Computed values

Task: estimate the PBE0-D3(BJ)/SMD//B3LYP-D4 result for the aqueous cleavage of the Zr-O bond of Zr(OH)3-OZr(OH)3 (a cluster model of ZrO2) by HF (4 further explicit waters, etchant at 1 mol/L, an alternative to the lowest path found, a path on which the metal first binds the new group) (remark: this method missed its lab check; the metal has fewer neighbors than in many solids, so may react far more easily than its film; the metal may hold too few waters; ωB97M-V's barriers on metals are below measured ones; forms with a further bridge, which can be much lower, were left out).
Answer: Δ‡G at 25 °C (greatest increase from the reactants or any preceding local minimum) 47.1 kJ mol⁻¹

Task: estimate the r2SCAN-D4/SMD//B3LYP-D4 result for the Si–Ge bond-breaking reaction in the etching of SiGe by aqueous HF2⁻ with NH4⁺, modeled by the SiH(GeH3)(OH)-GeH3 cluster (associative mechanism, 3 additional explicit waters, preformed etchant complex at 1 mol/L) (remark: this method missed its lab check; ωB97M-V's barriers for Ge and SiGe are far above those from measured etch rates).
Answer: Δ‡G at 25 °C (greatest increase from the reactants or any preceding local minimum) 52.5 kJ mol⁻¹ and log10 of the Eyring rate constant per bond (s⁻¹) at 25 °C and 1 M preassociated etchant 3.6